{"compound": "La2BiF11", "space_group": "Ibam", "method": "DFT (r2SCAN)", "electron mass parallel to the c-axis [m_e]": 1.0, "me* along b [m_e]": 1.2, "effective electron mass in the a direction [m_e]": 1.7}
{"compound": "CsBaPSe₄", "space_group": "P2₁/m", "method": "r²SCAN+rVV10", "me* along b [m_e]": 0.49, "me* at 16° from c [m_e]": 0.79, "me* (16° from a*) [m_e]": 1.2}
{"compound": "FrGdCdTe3", "space_group": "Cmcm", "method": "r²SCAN+rVV10", "electron mass parallel to the c-axis [m_e]": 22, "effective electron mass in the a direction [m_e]": 39}
{"compound": "C₁₈H₁₄ClN₃", "space_group": "P-1", "method": "r²SCAN+rVV10", "electron effective mass at 13° from the normal to the ab plane [m_e]": 16, "effective mass of electrons at an angle of 20° to [1−1−1] [m_e]": 31}
{"compound": "SrBrCl", "space_group": "P2₁/m", "method": "r²SCAN+rVV10", "me* along b [m_e]": 0.37, "me* at 16° from c [m_e]": 0.38, "me* (16° from a*) [m_e]": 0.39}
{"compound": "LiLa4PdO8", "space_group": "Cmmm", "method": "DFT (r2SCAN)", "effective electron mass in the a direction [m_e]": 2.5, "electron mass parallel to the c-axis [m_e]": 2.5}
{"compound": "scheelite CeNbO₄", "method": "r²SCAN+U", "in-plane (ab) electron effective mass [m_e]": 4.5, "electron mass parallel to the c-axis [m_e]": 37}
{"compound": "LiVMoO₆", "space_group": "Cm", "method": "DFT (r2SCAN)", "me* along b [m_e]": 2.4, "electron mass 10° off the a-axis [m_e]": 8.7}